Computed values

gaseous ZrCp2Cl2, name: dichlorobis(cyclopentadienyl)zirconium by B2GP-PLYP-D3(BJ)//ωB97X-D3(BJ) (remark: not checked against measurements) → first vertical ionization energy 8.58 eV, adiabatic ionization energy (AIE) 8.35 eV, vertical electron affinity (VEA) 0.35 eV, adiabatic electron affinity (EA_a) 0.81 eV, E(neutral) − E(anion) at the anion's equilibrium geometry 1.05 eV
gaseous PHCl2, name: dichlorophosphine by PBE0-D3(BJ)//ωB97X-D3(BJ) → first vertical ionization energy 10.04 eV
gaseous GaMe(OiPr), name: isopropoxo(methyl)gallium by r2SCAN-D4//ωB97X-D3(BJ) (remark: not checked against measurements) → first vertical ionization energy 7.33 eV, adiabatic ionization energy (AIE) 6.41 eV, vertical electron affinity (VEA) 0.84 eV, adiabatic electron affinity (EA_a) 1.40 eV, E(neutral) − E(anion) at the anion's equilibrium geometry 1.67 eV
gaseous AlMe2(CH2Ph), name: (benzyl)dimethylaluminium by ωB97M-V//ωB97X-D3(BJ) → first vertical ionization energy 8.10 eV, adiabatic ionization energy (AIE) 7.53 eV
gaseous SnMeI2, name: diiodo(methyl)tin by B2GP-PLYP-D3(BJ)//ωB97X-D3(BJ) (remark: not checked against measurements) → first vertical ionization energy 7.87 eV, adiabatic ionization energy (AIE) 7.21 eV, adiabatic electron affinity (EA_a) 3.21 eV
gaseous CoCl2(py), name: dichloro(pyridine)cobalt by B2GP-PLYP-D3(BJ)//ωB97X-D3(BJ) (remark: not checked against measurements) → first vertical ionization energy 9.26 eV, adiabatic ionization energy (AIE) 8.81 eV, vertical electron affinity (VEA) 1.61 eV, adiabatic electron affinity (EA_a) 1.68 eV, E(neutral) − E(anion) at the anion's equilibrium geometry 1.80 eV
gaseous SnH2(OMe2), name: (dimethyl ether)dihydridotin by ωB97M-V//ωB97X-D3(BJ) (remark: not checked against measurements) → first vertical ionization energy 7.87 eV, adiabatic ionization energy (AIE) 7.30 eV, AEA to a weakly bound anionic complex of fragments 0.71 eV, vertical detachment energy (VDE) of the anion as a loosely bound fragment complex 1.34 eV
gaseous Co(SiCl3)(CO)2, name: dicarbonyl(trichlorosilyl)cobalt by ωB97M-V//ωB97X-D3(BJ) (remark: not checked against measurements; a ground state's spin is unsure; spin-contaminated) → first vertical ionization energy 8.28 eV, vertical electron affinity (VEA) 1.54 eV